{"formula": "UPd2S4", "sg": "C2/c", "xc": "HSE06 hybrid DFT", "calculated energy of the lowest unoccupied state relative to the highest occupied state [eV]": 1.548, "maximum local spin moment [Bohr magnetons]": 1.886}
{"formula": "MoInO4(001)", "sg": "P2_1/c, no. 14", "case": "3.6 Å film", "xc": "HSE06 hybrid DFT", "VBM depth below vacuum [eV]": 6.18}
{"formula": "YZrBi", "sg": "I4/mmm", "case": "Sn substituting for Bi, 1 in 10", "xc": "DFT (PBEsol)", "substitution energy [eV]": -0.09}
{"formula": "Pd3Cu5", "sg": "Cmmm, no. 65", "case": "V(Pd)⁰ center (next to 10 Cu and 2 Pd), 32-atom cell", "xc": "r2SCAN meta-GGA", "mean outward NN displacement Δr around the defect [Å]": -0.059, "maximum change in position of a host atom [Å]": 0.114}
{"formula": "Ti4SnC2P", "sg": "P-6m2", "case": "(11-20) surface, 4.7 Å film", "xc": "HSE06 hybrid DFT", "vacuum work function [eV]": 3.85}
{"formula": "Cr3Co", "sg": "Cmcm, no. 63", "xc": "DFT (PBEsol)", "remark": "doubtful", "heat of formation [eV per atom]": 0.10}
{"formula": "CsAsH2(010)", "sg": "Cm, no. 8", "case": "8.9 Å film", "xc": "SCAN+rVV10", "electron affinity χ [eV]": 1.36}
{"formula": "cinnabar HgTe", "case": "Co(Hg) center, 8.33% Co", "xc": "DFT (PBEsol)", "lattice parameter a [Å]": 4.477, "lattice parameter c [Å]": 10.11, "mean dopant–neighbour distance over the 2 closest atoms [Å]": 2.517, "relative variation of the volume per atom [%]": -2.626}
{"formula": "K2IrF6", "sg": "P-3m1, no. 164", "case": "Ir(K)⁰ center, 27-atom cell", "xc": "r2SCAN+D3(BJ)-ATM", "calculated widest DOS gap near the Fermi level EF [eV]": 1.723, "calculated energy of the lowest unoccupied state relative to the highest occupied state [eV]": 0.000}
{"formula": "KBaSb", "sg": "P31m, no. 157", "case": "Sn(Sb) center (next to 3 Ba and 6 K), 1 in 18", "xc": "HSE06 hybrid DFT", "calculated widest DOS gap near the Fermi level EF [eV]": 1.038, "calculated energy of the lowest unoccupied state relative to the highest occupied state [eV]": 1.038, "M_tot per cell [Bohr magnetons]": 1, "maximum local spin moment [Bohr magnetons]": 0.500}
{"formula": "MnZn2WO6", "sg": "R3, no. 146", "case": "Mn(Zn)⁰ center (6-fold site), 40-atom cell", "xc": "MS1", "remark": "not the ground state", "M_tot per cell [Bohr magnetons]": 25, "maximum local spin moment [Bohr magnetons]": 4.495}
{"formula": "TaW4Mo3", "sg": "Pmmm, no. 47", "case": "Re(Mo) center (site 1 of 2), 1 in 12", "xc": "HSE06 hybrid DFT", "substitution energy [eV]": -0.19}